Computed values

individual Hf atom on a free-standing 1H-MoTe2 monolayer in which O occupies one Te site of the upper Te plane
functional: r2SCAN+rVV10
remark: this method missed its lab check; the atom pulls one of the sheet's from its place
E_ads at the most favorable site, referenced to the isolated atom, positive for binding: 6.11 eV
energy relative to bulk Hf at its deepest site: 0.58 eV
energy of the lowest-energy site referenced to the adatom on the pristine sheet: -3.96 eV

molybdenum (Mo) (space group Im-3m, cubic), pair of substitutional Ti and S atoms on the Mo sublattice, 108-atom host supercell
functional: RPBE on rescaled r2SCAN geometries
remark: the same calculation in r2SCAN missed its lab check on indium's pairs in Cu and Ag
binding energy E_b in the most energetically favorable arrangement identified (positive values indicate attraction): 0.079 eV